zinc blende BP by r2SCAN+D3(BJ) -> calculated band gap 1.41 eV [experiment: band gap = 2.0 eV (298 K)]
K4BePAs [R3m, #160], (11-20) surface, 11.3 Å slab by GGA-PBE -> mean distance to the nearest neighbour 2.697 Å, distance between the film's outermost nuclei 8.745 Å, shortest distance between two atoms 1.991 Å
TaMoPt4Si6 [Pm], As substituting for Si (site 3 of 6), 1 in 12 by SCAN -> density of states within about 0.4 eV of the Fermi level 0.223 states/eV per atom
GeSiO4 [Cmmm], (100) surface, 6.1 Å film by r²SCAN -> surface energy 1.11 J/m2
ordered Mg0.5Cd0.5Se [R3m, #160], neutral selenium antisite on the magnesium site (SeMg), pure-element reservoirs, 28-atom supercell by GGA-PBE -> formation energy 3.96 eV
CoNi3Si4 [Pm, #6] by GGA-PBE -> density of states within about 0.4 eV of the Fermi level 0.286 states/eV per atom
SrLa, film, in (11-20) orientation,, film thickness ~8 Å by GGA-PBEsol -> work function 2.66 eV
Pb2GeSi3C6 [P31m] by LAK -> electron effective mass 0.45 m_e
ordered Hg0.4Zn0.6S [R3m, #160], (11-20) surface, 7.8 Å slab by r²SCAN -> ionization potential 6.07 eV
Ge3C [P3m1], neutral C vacancy, 36-atom cell by TPSS -> density of states within about 0.4 eV of the Fermi level 0.206 states/eV per atom
bcc K, (0 0 1) surface, 10.4 Å slab by GGA-PBEsol -> work function 2.28 eV [experiment: K (bcc, Im-3m): work function = 2.3 eV (polycrystal, photoelectric)]
Nb2MoReS8 [Pmm2, #25], neutral niobium-site vacancy (VNb) (site 2 of 2), pure-element reservoirs, 24-atom supercell by r2SCAN+D3(BJ) -> formation energy 7.94 eV
SrHfO3 [Pnma], (100) surface, 8.7 Å film by vdW-DF-C09 -> electron affinity 1.97 eV
BaNi2P2 [I4/mmm], (101) surface, 3.8 Å film by GGA-PBE -> mean distance to the nearest neighbour 2.363 Å, distance between the film's outermost nuclei 2.492 Å, shortest distance between two atoms 2.168 Å
BiSbSe2Te [R3m, #160], nanosheet, 1 ML by PBE+D3(BJ) (remark: doubtful) -> ionization potential 5.64 eV
ScAlO3 [R-3], neutral O vacancy, 40-atom cell, from the pure elements by GGA-PBEsol (remark: doubtful: it includes the strain energy of another functional's geometry) -> formation energy 6.74 eV
Ta2O5 [Pbam], neutral Ta interstitial, 28-atom cell, O-rich by RPBE -> formation energy 13.84 eV
Ga3AlP2As2 [R3m, #160], neutral phosphorus antisite on the gallium site (PGa) (next to 3 As and 1 P), pure-element reservoirs, 32-atom supercell by PBEsol+D3(BJ) (remark: doubtful: it includes the strain energy of another functional's geometry) -> formation energy 2.39 eV
W2Ta [P-3m1, #164] by GGA-PBE -> formation energy -0.08 eV/atom
ordered AlP0.5As0.5 [P3m1, #156], (11-20) surface, 6.0 Å slab by HSE06@PBE -> calculated smallest direct gap 2.147 eV
L12 Pt3Zn [Pm-3m, #221], (1 1 1) surface, 11.2 Å slab by MACE-MPA-0 (machine-learned potential) -> surface energy 1.46 J/m2
YTiAl2O6 [R3, #146] by r²SCAN -> largest spin moment on one atom 0.810 μB
PdNiSi2 [P21/m], (001) surface, 17.5 Å film by GGA-PBEsol -> mean distance to the nearest neighbour 2.314 Å, distance between the film's outermost nuclei 16.34 Å, shortest distance between two atoms 2.264 Å
Zn2SnSiO6 [R3], Ag substituting for Zn (3-fold site), 1 in 8 by GGA-PBE -> net spin moment of the cell 1 μB, largest spin moment on one atom 0.364 μB
Ge7Si5 [Cm, #8], indium replacing silicon (InSi) (site 5 of 5), In doping level: 20% by r²SCAN -> lattice constant a 14.92 Å, lattice constant b 3.933 Å, lattice constant c 9.650 Å, mean distance from the doped site to its 4 nearest neighbours 2.591 Å, change in volume per atom 4.957 %
NiAuSn2 [P-3m1, #164] by RPBE -> density of states within about 0.2 eV of the Fermi level 0.471 states/eV per atom, mean Fermi velocity 7.146 10⁵ m/s
Hf2SSe3 [C2/m], sheet, 1 layer by HSE06@PBE -> ionization potential 6.09 eV
LaHg2 [P6/mmm], (11-20) surface, 12.5 Å film by WC -> density of states within about 0.2 eV of the Fermi level 0.860 states/eV per atom
Mg2ZnSi2 [P2/c, #13] by r²SCAN -> density of states within about 0.2 eV of the Fermi level 0.186 states/eV per atom
ZnGeO3 ilmenite by rSCAN -> calculated widest gap near the Fermi level 2.699 eV, calculated gap between filled and empty levels 2.699 eV
CdIn2S4 [Ama2, #40] by r²SCAN -> electron effective mass 0.22 m_e [experiment: CdIn2S4 (Fd-3m): electron mass = 0.18 m_e]
NiAuSn6Bi2 [C2, #5], indium replacing tin (InSn) (site 1 of 3), In doping level: 5.56% by GGA-PBE -> density of states within about 0.4 eV of the Fermi level 0.470 states/eV per atom